- SiH4* on Ni/Si-terminated NiSi(111) with Si* preadsorbed at 2.6 nm⁻², 1.16 nm² cell: optB88-vdW//rev-vdW-DF2 (remark: the same calculation in rev-vdW-DF2 missed its lab check on clean surfaces) ΔE_ads (negative for stable adsorption) -0.29 eV, change in adsorption energy relative to the clean surface (positive = weaker binding) 0.02 eV
- bare Cu(111) versus methylated amorphous SiO2 (a model of SiOCH), with 2.8 Si-CH3 and 1.4 OH per nm², initial uptake of RuO4 after the inhibitor 3-hexyne (100 Pa; a layer with a one-molecule gap in each cell wherever it stays), precursor at 10 Pa: transition-state theory on optB88-vdW//r2SCAN+rVV10 (no better than guessing on published processes) (remark: r2SCAN+rVV10 missed its lab check on sticking probabilities; first steps on ideal surfaces, not a film's selectivity; one patch of a glass that a learned potential made; the slab may have a lower form; this approach missed its lab check on selectivity; uptake on Cu(111) may be too high; uptake on SiOCH may be too low) decadic logarithm of the uptake rate ratio r(Cu(111))/r(SiOCH) at 150 °C 12.0, decadic logarithm of the uptake rate ratio r(Cu(111))/r(SiOCH) at 250 °C 10.5, decadic logarithm of the uptake rate ratio r(Cu(111))/r(SiOCH) at 350 °C 9.5
- Y-doped monoclinic HfO2 (P21/c) with 6.25% of cation sites doped, charge-compensating O vacancies on 1.56% of O sites and uncompensated O vacancies on a further 1.56%, stress-free, one quasi-random Hf30Y2O62 cell: PBEsol (remark: not checked against measurements) shortest edge length of the pseudo-cubic unit cell 5.113 Å, pseudocubic lattice parameter bpc, with apc ≤ bpc ≤ cpc 5.189 Å, longest pseudocubic lattice parameter 5.280 Å
- a-In–Ga–Zn–O with cation ratio In:Ga:Zn = 2:1:3, O atom (neighbours Zn at 2.01 Å (which has 4 O), In at 2.14 Å (5 O), In at 2.14 Å (5 O), In at 2.37 Å (5 O)), defect-free, quenched sample 2: LAK ΔSCF on r2SCAN geometries (remark: not checked against measurements; a learned potential made the glass) O 1s binding energy relative to the average for oxygen in the defect-free film 0.00 eV
- a-In–Ga–Zn–O with cation ratio In:Ga:Zn = 1:1:2, O atom (bonded to 4 Zn; 3.09 Å from the defect) at an O vacancy holding one H (charge +1; as H on metal; the missing O was bonded to 2 In and 2 Zn; nearest metals In at 1.9 Å, Zn at 2.5 Å, In at 2.6 Å, Zn at 3.0 Å and Zn at 3.4 Å): HSE06 on r2SCAN geometries (remark: such values missed their lab check; a learned potential made the glass; the sign means little, as η is near 1) oxygen-17 quadrupolar coupling C_Q -2.39 MHz
- amorphous oxide of Ga and Zn in the atomic ratio 1:2, O atom (neighbours Zn at 1.86 Å (which has 3 O), Ga at 1.87 Å (4 O), Ga at 1.97 Å (4 O); 2.21 Å from the defect) at an O vacancy (charge +2; the missing O was bonded to 1 Ga and 3 Zn; nearest metals Ga at 2.1 Å, Zn at 2.2 Å, Zn at 2.4 Å, Zn at 3.1 Å and Zn at 3.1 Å): r2SCAN (remark: not checked against measurements; a learned potential made the glass; without the cell's charged background, about 0.2 eV higher per unit of positive charge; with the core hole its sign may differ) initial-state O 1s core-level binding energy shift relative to the O average in the defect-free film 0.67 eV, initial-state ΔBE(O 1s) vs. the same atom without the defect 0.81 eV
- P in place of one Ru atom 4.2 Å below the Ru(0001) surface: rev-vdW-DF2 z(P) − z(top atoms of clean surface) -4.21 Å, displacement Δr of P from its nominal lattice site 0.02 Å, shortest P–Ru distance 2.63 Å, AIM atomic charge q_P -0.30 e, maximum host-atom displacement 0.04 Å
- pristine iridium (111) substrate, surface Ir atom (bonded to 9 Ir, and to I of the adsorbate; level with the adsorbate-free surface's top heavy atom; one of 3 alike) beside reacted HI (split into I (on Ir) and H (on Ir)), coverage 0.98 per nm²: r2SCAN+rVV10 (remark: other products may be lower) shortest Ir–Ir bond 2.65 Å, longest Ir–Ir bond 2.82 Å, bond length between surface Ir and adsorbate I 2.70 Å